Computed values

According to r²SCAN+rVV10, a C atom (bonded to 3 H and N; one of 6 alike) of intact adsorbed ZrCp(NMe2)3 on clean C54 TiSi₂(001) surface (at a coverage of 0.64/nm²) (remark: the thin slab distorts; the surface is metastable, as it has a lower form; at best metastable, as a reacted form is lower) has a length of the shortest carbon–hydrogen bond of 1.09 Å, a C-H bond length (max) of 1.10 Å, a length of the C–N bond of 1.48 Å and a vertical distance above the highest heavy atom of the adsorbate-free surface of 3.0 Å.
According to r²SCAN+rVV10, a C atom (in CH3; bonded to 3 H, and to Ta of the surface) of reacted CH3F (split into CH3 (on Ta) and F (on Ta)) on uncovered, distorted (100) face of TaN in its cubic phase (at a coverage of 0.65/nm²) (remark: the thin slab distorts; the surface is metastable, as it has a lower form; other products may be lower) has a length of the shortest carbon–hydrogen bond of 1.09 Å, a C-H bond length (max) of 1.10 Å, a d(C–Ta_surf) of 2.19 Å and a vertical distance above the highest heavy atom of the adsorbate-free surface of 1.7 Å.
According to r²SCAN+rVV10, a C atom (bonded to 3 H and N; one of 2 alike) of intact adsorbed 1,3-dimethylimidazol-2-ylidene on am-SiO₂ with a surface F concentration of 4.1 at./nm² (at a coverage of 0.69/nm²) (remark: one small patch, and a learned potential made the glass; the surface is metastable, as it has a lower form) has a length of the shortest carbon–hydrogen bond of 1.08 Å, a C-H bond length (max) of 1.09 Å, a length of the C–N bond of 1.46 Å and a vertical distance above the highest heavy atom of the adsorbate-free surface of -1.0 Å.
According to r²SCAN+rVV10, a C atom (in a molecule with no bond to the surface; bonded to 3 H and Hf) of intact adsorbed Hf(MeCp)2Me(OMe) on hydroxylated α-Al2O3(0001), with 15.3 bridging OH per nm² (coverage 0.73 per nm²) has a length of the shortest carbon–hydrogen bond of 1.09 Å, a C-H bond length (max) of 1.10 Å, a length of the C–Hf bond of 2.25 Å and a vertical distance above the highest heavy atom of the adsorbate-free surface of 6.0 Å.
According to r²SCAN+rVV10, a C atom (in C6H18N3Sn; bonded to 3 H and N; one of 6 alike) of reacted Sn(NMe2)4 (split into C6H18N3Sn (on Al) and C2H6N (on Al)) on bare Al(111) (coverage 0.91 per nm²) (remark: other products may be lower) has a length of the shortest carbon–hydrogen bond of 1.09 Å, a C-H bond length (max) of 1.10 Å, a length of the C–N bond of 1.46 Å and a vertical distance above the highest heavy atom of the adsorbate-free surface of 3.1 Å.
According to r²SCAN+rVV10, a C atom (bonded to 3 H and C; one of 3 alike) of intact adsorbed tBuOH on pristine iridium (111) substrate (at a coverage of 0.98/nm²) has a length of the shortest carbon–hydrogen bond of 1.09 Å, a C-H bond length (max) of 1.10 Å, a C-C bond distance of 1.52 Å and a vertical distance above the highest heavy atom of the adsorbate-free surface of 3.4 Å.
According to r²SCAN+rVV10, a C atom (in C3H9Si; bonded to 3 H and Si; one of 3 alike) of reacted SiMe3Cl (split into C3H9Si (on O) and Cl (on Ga)) on pristine β-Ga₂O₃(010) (at a coverage of 0.73/nm²) (remark: the surface is metastable, as it has a lower form; other products may be lower) has a length of the shortest carbon–hydrogen bond of 1.09 Å, a C-H bond length (max) of 1.10 Å, a length of the C–Si bond of 1.87 Å and a vertical distance above the highest heavy atom of the adsorbate-free surface of 2.0 Å.
At the r²SCAN+rVV10 level, a C atom (in CH3; bonded to 3 H, and to 3 W of the surface) of the adsorbed product of the step NMe2* → NMe* + CH3* (earlier: NMe2 is adsorbed alone) on pristine tungsten (110) substrate (at a coverage of 0.88/nm²) (remark: the product may have lower forms) shows a length of the shortest carbon–hydrogen bond of 1.11 Å, a C-H bond length (max) of 1.13 Å, a shortest C(adsorbate)–W(surface) bond length of 2.26 Å, a C-W bond length to surface (max) of 2.44 Å and a vertical distance above the highest heavy atom of the adsorbate-free surface of 1.7 Å.